First-principles data

A Ga atom (bonded to 5 O; 3.48 Å from the defect) at an O vacancy (charge +2; the missing O was bonded to 1 In, 2 Ga and 1 Zn; nearest metals In at 2.2 Å, Zn at 2.4 Å, Ga at 2.5 Å, Ga at 2.8 Å and In at 3.1 Å) in melt-quenched amorphous InGaZnO4 (quench rate 3 K/ps) was studied in r²SCAN (remark: such values missed their lab check; a learned potential made the glass), where its quadrupole coupling C_Q of ⁷¹Ga equals -14.4 MHz and its field-gradient asymmetry η equals 0.57.